First-principles data

[HSE06] wurtzite gallium nitride in P6_3mc, Fe-on-Ga substitution next to a N-site vacancy (Fe_Ga–V_N), charge +1, spin 5/2, about Cs symmetry, nucleus: Ga with 4 N at 1.94 to 1.97 Å, 3.18 Å from the atom with the most spin, mean of 2 alike (remark: the isotropic part lacks core polarization): smallest-magnitude principal value of the ⁶⁹Ga hyperfine tensor = 6.54 MHz, ⁶⁹Ga principal hyperfine coupling constant (second largest in magnitude) = 7.18 MHz, gallium-69 hyperfine parameter along the principal axis of strongest coupling = 10.2 MHz
[HSE06] wurtzite ZnO in P63mc, Ga on Zn's site next to a vacancy of Zn, charge +1, spin 1, about Cs symmetry, nucleus: Ga with 4 O at 1.81 to 1.90 Å, part of the defect, 4.77 Å from the atom with the most spin (remark: the isotropic part lacks core polarization): smallest-magnitude principal value of the ⁶⁹Ga hyperfine tensor = -1.06 MHz, ⁶⁹Ga principal hyperfine coupling constant (second largest in magnitude) = -1.46 MHz, gallium-69 hyperfine parameter along the principal axis of strongest coupling = -1.52 MHz